Simulation summary

According to LDA, Co<sub>3</sub>Ni<sub>3</sub>Sb<sub>2</sub> (P4mm) has a density of states within about 0.2 eV of the Fermi level of 0.860 states/eV per atom, a spin polarisation near the Fermi level of -10.74 % and a largest spin moment on one atom of 0.286 μB.
According to rSCAN, MgSiSb<sub>2</sub> (P4/mmm) has a density of states within about 0.2 eV of the Fermi level of 0.500 states/eV per atom.
At the r2SCAN level, Sc<sub>2</sub>AlSb<sub>3</sub> (P-6m2) shows a density of states within about 0.2 eV of the Fermi level of 0.258 states/eV per atom.
At the TPSS level, VMn (Pm-3m) ([001]–[110] shear strain: +3.6%) (remark: doubtful) shows a density of states within about 0.2 eV of the Fermi level of 0.318 states/eV per atom.
According to r2SCAN, Co<sub>6</sub>IrNi (P-6m2) has a density of states within about 0.2 eV of the Fermi level of 0.765 states/eV per atom, a spin polarisation near the Fermi level of -58.20 % and a largest spin moment on one atom of 1.881 μB.
According to PBE, Ag2Al3 (P-3m1) (-4.5% uniaxial strain along [0001], other dimensions held) has a density of states within about 0.2 eV of the Fermi level of 0.334 states/eV per atom, an energy relative to the unstrained cell of 18.97 meV/atom and a uniaxial stress, positive in tension of -8.286 GPa.
At the LDA level, Ag<sub>5</sub>NiSn<sub>2</sub> (Pmm2) ([100] axis strained uniaxially by +2%) shows a density of states within about 0.2 eV of the Fermi level of 0.352 states/eV per atom and a uniaxial stress, positive in tension of 2.189 GPa.
According to LDA, TiReS<sub>2</sub>Se<sub>2</sub> (P-6m2) (keeping the NbReS<sub>2</sub>Se<sub>2</sub> lattice) has a density of states within about 0.2 eV of the Fermi level of 0.582 states/eV per atom.
According to r2SCAN, WAg (Pm-3m) (at p = 4 GPa) has a density of states within about 0.2 eV of the Fermi level of 1.151 states/eV per atom and a mean Fermi velocity of 3.995 10⁵ m/s.
According to PBE, NiRhCo<sub>2</sub> (R-3m) (keeping the IrRhCo<sub>2</sub> lattice) has a density of states within about 0.2 eV of the Fermi level of 1.398 states/eV per atom, a mean Fermi velocity of 2.743 10⁵ m/s, a spin polarisation near the Fermi level of -68.93 %, a largest spin moment on one atom of 1.894 μB, a Drude plasma energy (mean over directions) of 6.085 eV and a Drude plasma energy (in the basal plane) of 6.447 eV.
At the PBEsol level, MnP-type PdSn ((010) biaxial strain, ε = +1%) shows a density of states within about 0.2 eV of the Fermi level of 0.241 states/eV per atom, an energy relative to the unstrained cell of 0.886 meV/atom and a mean in-plane stress, positive in tension of 0.553 GPa.
At the LAK level, divanadium hydride (C222) shows a density of states within about 0.2 eV of the Fermi level of 0.627 states/eV per atom and a mean Fermi velocity of 3.535 10⁵ m/s.